Computed values

B2GP-PLYP-D3(BJ)//ωB97X-D3(BJ) gives the gas-phase dissociation MoO2Cl2(AsH3) → MoO2Cl(AsH3) + Cl (remark: not checked against measurements) a D_0 of 3.59 eV. DD-PBE0 on r2SCAN geometries gives an extra Ru atom in hydrogenated amorphous carbon (a-C:H) with 36% H (mean over cells' lowest sites) (remark: not checked against measurements; the glass is a bond-switching model; inside a band) a trap level Et − Ev (1+/2+) of -0.44 eV.